ordered Na$_{0.5}$Li$_{0.5}$TaS$_{2}$ [P$\bar{3}$m1] ((0001) in-plane biaxial strain of -1.5%) was studied in PET-OMAD-S (machine-learned potential), where its strain energy equals 5.241 meV per atom and its mean in-plane normal stress in the tension-positive convention equals -3.485 GPa.
Cu$_{2}$MgSiSe$_{4}$ [Pmn2$_{1}$] (+2.4% strain along the [010] axis, no transverse cell relaxation) was studied in DFT (LDA), where its strain energy equals 3.823 meV per atom and its σ$_{uniaxial}$ (tensile > 0) equals 2.409 GPa.
zinc blende AlP [F$\bar{4}$3m] ([110], [001] shear strain component = +1.5%) was studied in GFN1-xTB (tight binding), where its strain energy equals 0.724 meV per atom and its tangential stress equals 0.722 GPa.
Within PET-MAD-S 1.6 (machine-learned potential), MoTiGeC$_{3}$ [P3m1] ((0001) in-plane biaxial strain of +1.6%) is found to have a strain energy of 4.205 meV per atom and a mean in-plane normal stress in the tension-positive convention of 2.608 GPa.
Sn$_{2}$PtFeNb$_{2}$ [I$\bar{4}$2d] (+3% biaxial strain parallel to (100), zero out-of-plane strain) was studied in DFT (r2SCAN), where its strain energy equals 38.48 meV per atom and its mean in-plane normal stress in the tension-positive convention equals 10.12 GPa.
GaIn$_{5}$As$_{2}$Sb$_{4}$ [C2] (+4.5% biaxial strain parallel to (001), zero out-of-plane strain) was studied in HISS, where its strain energy equals 47.31 meV per atom and its mean in-plane normal stress in the tension-positive convention equals 4.578 GPa.
Within MACE-MPA-0+D3(BJ) (machine-learned potential), chalcopyrite SnCdAs$_{2}$ ((110) in-plane biaxial strain of +1.6%) is found to have a strain energy of 3.333 meV per atom and a mean in-plane normal stress in the tension-positive convention of 1.179 GPa.
Within GFN1-xTB (tight binding), InGaPAs [P3m1] (+0.8% biaxial strain in the (10-10) plane) is found to have a strain energy of 1.167 meV per atom and a mean in-plane normal stress in the tension-positive convention of 0.954 GPa.
α-GeTe [R3m] (-0.8% biaxial strain in the (10-10) plane) was studied in DFT (PBEsol), where its strain energy equals 0.993 meV per atom and its mean in-plane normal stress in the tension-positive convention equals -0.704 GPa.
VLiTe$_{2}$ [P6$_{3}$/mmc] ((0001) in-plane biaxial strain of +2%) was studied in DFT (PBEsol), where its strain energy equals 5.773 meV per atom and its mean in-plane normal stress in the tension-positive convention equals 2.223 GPa.
Pb2CdSn2S5 [R-3m] (-1.5% biaxial strain in the (0001) plane) was studied in DFT (r2SCAN), where its strain energy equals 3.239 meV per atom and its mean in-plane normal stress in the tension-positive convention equals -1.426 GPa.
Within BEEF-vdW, AgTaCl6 [R-3] (-0.75% biaxial strain in the (0001) plane) is found to have a strain energy of 0.527 meV per atom and a mean in-plane normal stress in the tension-positive convention of -0.228 GPa.
Within HSE03+SOC, B1 TaC ((110) in-plane biaxial strain of -1.6%) (remark: doubtful) is found to have a strain energy of 12.98 meV per atom.
Within non-SCC DFTB (tight binding), beta-cristobalite SiO$_{2}$ [I$\bar{4}$2d] ([110], [001] shear strain component = +1.5%) is found to have a strain energy of 0.250 meV per atom and a tangential stress of 0.389 GPa.
Within MACE-MPA-0 (machine-learned potential), Al$_{2}$CaC$_{2}$ [P$\bar{3}$m1] ((0001) in-plane biaxial strain of -2.4%) is found to have a strain energy of 16.59 meV per atom and a mean in-plane normal stress in the tension-positive convention of -8.855 GPa.
triclinic CaGe$_{2}$O$_{5}$ ((100) in-plane biaxial strain of -1%) was studied in PET-OMat-S (machine-learned potential), where its strain energy equals 1.972 meV per atom and its mean in-plane normal stress in the tension-positive convention equals -2.694 GPa.
ThNa$_{2}$As$_{2}$ [P$\bar{3}$m1] ((11$\bar{2}$0) in-plane biaxial strain of +1.2%) was studied in r2SCAN+SOC, where its strain energy equals 2.117 meV per atom and its mean in-plane normal stress in the tension-positive convention equals 1.051 GPa.
Ga$_{3}$CuAs$_{2}$Te$_{2}$ [P$\bar{4}$m2] ((110) in-plane biaxial strain of +1%) was studied in DFT (LDA), where its strain energy equals 1.287 meV per atom and its mean in-plane normal stress in the tension-positive convention equals 0.877 GPa.
Rb2TeO3 [P321] (+0.75% biaxial strain in the (0001) plane) was studied in PET-OMAD-S (machine-learned potential), where its strain energy equals 0.423 meV per atom and its mean in-plane normal stress in the tension-positive convention equals 0.392 GPa.
GeAs$_{2}$Te$_{4}$ [R$\bar{3}$m] ((0001) in-plane biaxial strain of +2.4%) was studied in rVV10 (remark: doubtful), where its strain energy equals 7.813 meV per atom.
Al$_{2}$GaP$_{3}$ [I$\bar{4}$m2] ((001) in-plane biaxial strain of +1%) was studied in MS-B86bl, where its strain energy equals 1.645 meV per atom and its mean in-plane normal stress in the tension-positive convention equals 1.297 GPa.
Within MACE-MPA-0 (machine-learned potential), InAg$_{2}$NaCl$_{6}$ [R3] ((0001) in-plane biaxial strain of -1.5%) is found to have a strain energy of 1.503 meV per atom and a mean in-plane normal stress in the tension-positive convention of -0.619 GPa.
Within DFT (LDA), ordered InSe$_{0.75}$S$_{0.25}$ [R3m] ((0001) in-plane biaxial strain of -1%) is found to have a strain energy of 1.520 meV per atom and a mean in-plane normal stress in the tension-positive convention of -0.906 GPa.
Within SCAN+rVV10, B1 ZnO (+1.5% strain along the [001] axis, no transverse cell relaxation) is found to have a strain energy of 1.746 meV per atom and a σ$_{uniaxial}$ (tensile > 0) of 3.648 GPa.